Computed values

H-terminated Si(001)-(2×1), reaction Ge2H6(g) + H* → GeH3* + GeH4(g) (exchange with a surface group; the molecule's Ge atom gives one of its own H atoms to the leaving group, and takes the surface's) at a surface Ge atom next to Ge, 2.36 nm² slab cell
functional: transition-state theory on r²SCAN+rVV10
remark: not checked against measurements
log10 of the rate constant of crossing the barrier in s⁻¹ (from the adsorbed state, 800 °C): 6.5

bare Si(001)-(2×1) surface, biaxial strain −1.5%, reaction SiH3CH3(g) → SiH2CH3* + H* (dissociative adsorption) at the two atoms of one dimer (bare Si and bare Si), 2.29 nm² slab cell
functional: transition-state theory on r²SCAN+rVV10
remark: this method missed its lab check on barriers
log10 of the rate constant of crossing the barrier in s⁻¹ (from the adsorbed state, 800 °C): 10.7
log10 of the rate constant of crossing the barrier in s⁻¹ (from the adsorbed state, 1000 °C): 10.9

AlN(0001) with H background coverage around the reaction site, reaction GaCH3(g) + NH2* → NH(GaH(CH3))* (insertion in a surface bond) at a surface Al atom, H coverage of 3/4 monolayer, adjacent Al-H group, surface supercell of 1.00 nm²
functional: transition-state theory on HSE06-D3(BJ)//r²SCAN+rVV10
remark: not checked against measurements; a higher saddle may lie on the way; an electron probably moves on adsorption; the surface has already gained unpaired spins; the surface rearranged as it relaxed
log10 of the rate constant of crossing the barrier in s⁻¹ (from the adsorbed state, 1100 °C): 9.5
log10 of the rate constant of crossing the barrier in s⁻¹ (from the adsorbed state, 1350 °C): 10.1
log10 of the rate constant of crossing the barrier in s⁻¹ (from the adsorbed state, 1600 °C): 10.5

(2×1) Ge(100) with one hydrogen atom chemisorbed on each atom of the surface dimers, etch step (*Ge)2GeF2 + HF(g) + H2O(g) → (*Ge)GeF3 + *GeH + H2O(g) (HF breaking the Ge-Ge back bond, with H2O as the proton's relay; once the site has reacted with 1 HF), periodic slab with a lateral area of 1.28 nm²
functional: transition-state theory on rev-vdW-DF2//r²SCAN+rVV10
remark: r2SCAN+rVV10 missed its lab check on barriers; a lower path may exist
log10 of the rate constant of crossing the barrier in s⁻¹ (from the adsorbed state, 25 °C): -13.6
log10 of the rate constant of crossing the barrier in s⁻¹ (from the adsorbed state, 250 °C): -2.9
log10 of the rate constant of crossing the barrier in s⁻¹ (from the adsorbed state, 600 °C): 2.8

amorphous InGaZnO4 with 6.9 OH/nm², reaction O-W(NtBu)2(NMe2)* + H2O → O-W(NtBu)2(OH)* + HNMe2 (co-reactant's ligand exchange; following O-H* + W(NtBu)2(NMe2)2 → O-W(NtBu)2(NMe2)* + HNMe2; the grafted W is bonded to one O and one OH of the surface), 1.16 nm² slab cell
functional: transition-state theory on r²SCAN+rVV10
remark: this method missed its lab check on barriers; a higher saddle may lie on the way; one patch of a glass that a learned potential made
log10 of the rate constant of crossing the barrier in s⁻¹ (from the adsorbed state, 400 °C): 4.4

hydroxylated monoclinic HfO2(-111), with 2.3 terminal OH and 2.3 bridging OH per nm², reaction O-H* + O-Hf(NEt2)3* → (O)2Hf(NEt2)2* + HNEt2 (later ligand exchange; following O-H* + Hf(NEt2)4 → O-Hf(NEt2)3* + HNEt2; the grafted Hf is bonded to two O of the surface), 1.31 nm² cell
functional: transition-state theory on rev-vdW-DF2//r²SCAN+rVV10
remark: r2SCAN+rVV10 missed its lab check on barriers; a higher saddle may lie on the way; the products lie above the transition state
log10 of the rate constant of crossing the barrier in s⁻¹ (100 °C): 6.5
log10 of the rate constant of crossing the barrier in s⁻¹ (200 °C): 7.9
log10 of the rate constant of crossing the barrier in s⁻¹ (300 °C): 8.8
log10 of the rate constant of crossing the barrier in s⁻¹ (400 °C): 9.4

β-Si3N4(0001) with 6.0 NH2 and 6.0 NH per nm², reaction N-BCl2* + N2H4 → N-BCl(NHNH2)* + HCl (co-reactant's ligand exchange; following N-H* + BCl3 → N-BCl2* + HCl; the grafted B is bonded to one NH of the surface), 1.50 nm² cell
functional: transition-state theory on rev-vdW-DF2//r²SCAN+rVV10
remark: r2SCAN+rVV10 missed its lab check on barriers; the products lie above the transition state
log10 of the rate constant of crossing the barrier in s⁻¹ (from the adsorbed state, 400 °C): 9.1

(101) surface of α-cristobalite SiO2 with 4.9 Q³ silanols per nm², reaction O-H* + BMe3 → O-BMe2* + CH4 (first ligand exchange), periodic cell with a 1.63 nm² cross section
functional: transition-state theory on rev-vdW-DF2//r²SCAN+rVV10
remark: r2SCAN+rVV10 missed its lab check on barriers
log10 of the rate constant of crossing the barrier in s⁻¹ (from the adsorbed state, 300 °C): 4.2
log10 of the rate constant of crossing the barrier in s⁻¹ (from the adsorbed state, 400 °C): 5.2

Mo(110) with a terrace F coverage of 8.0 nm⁻², etch step *MoF3 + *F → MoF4(g) (the Mo is an adatom, and takes F from the terrace), lateral cell area of 1.12 nm²
functional: transition-state theory on r²SCAN+rVV10
remark: not checked against measurements; the products lie above the transition state
log10 of the rate constant of crossing the barrier in s⁻¹ (25 °C): 6.9
log10 of the rate constant of crossing the barrier in s⁻¹ (250 °C): 9.4
log10 of the rate constant of crossing the barrier in s⁻¹ (600 °C): 10.7

fluorinated β-Ga2O3(010) with 11.6 F/nm², ligand transfer F* + AlCl(CH3)2 → Cl* + AlF(CH3)2, which hands Cl to a top Ga atom (originally bonded to 3 F and 2 O), lateral cell area of 1.37 nm²
functional: transition-state theory on HSE06-D3(BJ)//r²SCAN+rVV10
remark: r2SCAN+rVV10 missed its lab check on barriers; a higher saddle may lie on the way; a lower path may exist; the products lie above the transition state; the surface is metastable, as it has a lower form
log10 of the rate constant of crossing the barrier in s⁻¹ (from the adsorbed state, 150 °C): 7.9
log10 of the rate constant of crossing the barrier in s⁻¹ (from the adsorbed state, 250 °C): 8.9
log10 of the rate constant of crossing the barrier in s⁻¹ (from the adsorbed state, 350 °C): 9.6

hydrogen-passivated silicon (001) 2×1 surface with one buried C atom just under the reaction site, reaction Ge2H6(g) + H* → GeH3* + GeH4(g) (exchange with a surface group; the molecule's Ge atom gives one of its own H atoms to the leaving group, and takes the surface's) at a surface Si atom, 2.36 nm² slab cell
functional: transition-state theory on r²SCAN+rVV10
remark: not checked against measurements
log10 of the rate constant of crossing the barrier in s⁻¹ (from the adsorbed state, 800 °C): 6.5

otherwise H-covered GaN(0001), strained by +3.0% in its plane, reaction NH2* + H* → NH3(g) (recombinative desorption) at two neighbouring top atoms (Ga-NH2 and Ga-H), H on three top atoms in four, 1.11 nm² cell
functional: transition-state theory on RPBE//r²SCAN+rVV10
remark: r2SCAN+rVV10 missed its lab check on barriers; the products lie above the transition state
log10 of the rate constant of crossing the barrier in s⁻¹ (700 °C): 6.8
log10 of the rate constant of crossing the barrier in s⁻¹ (900 °C): 7.8
log10 of the rate constant of crossing the barrier in s⁻¹ (1100 °C): 8.5

Ir(111) with 1.0 Cl per nm² on its terrace, etch step *IrCl3 + *Cl → IrCl4(g) (the Ir is an adatom, and takes Cl from the terrace), 1.02 nm² cell
functional: transition-state theory on RPBE//r²SCAN+rVV10
remark: not checked against measurements; the products lie above the transition state
log10 of the rate constant of crossing the barrier in s⁻¹ (25 °C): 3.5
log10 of the rate constant of crossing the barrier in s⁻¹ (250 °C): 7.5
log10 of the rate constant of crossing the barrier in s⁻¹ (600 °C): 9.6

bare GaN(11-20) surface, reaction Mg (adatom) + Ga (top layer) → Mg (top layer) + Ga (adatom) (an adatom's exchange into the top layer), 1.14 nm² slab cell
functional: transition-state theory on rev-vdW-DF2//r²SCAN+rVV10
remark: not checked against measurements
log10 of the rate constant of crossing the barrier in s⁻¹ (700 °C): 9.5
log10 of the rate constant of crossing the barrier in s⁻¹ (900 °C): 10.0
log10 of the rate constant of crossing the barrier in s⁻¹ (1100 °C): 10.4